| Compound | Space group | Method | Remark | Magnetization M [μB/atom] |
|---|---|---|---|---|
| Zr16Si4C5N15 | P3m1 | r2SCAN meta-GGA | - | 0.00 |
| lithium tantalum selenide Li5Ta6Se12 | Pnnm | r2SCAN meta-GGA | - | 0.00 |
| Sr-Ag-Au compound Sr18AgAu32 | Pmm2 | r2SCAN+rVV10 | - | 0.00 |
| magnesium cobalt nickel silicide MgCoNi12Si11 | Pmm2 | r2SCAN meta-GGA | the magnetic order is undecided | 0.03 |
| Ba5Sc2Nb14O23F2 | I4/mmm | DFT (PBEsol) | - | 0.00 |
| SrMn4(PO4)6 | R-3 | r2SCAN+U | - | 0.00 |
| AlSbTe3 | R3m | r2SCAN+rVV10 | - | 0.00 |
| As2Te2Se | R-3m | r2SCAN+rVV10 | - | 0.00 |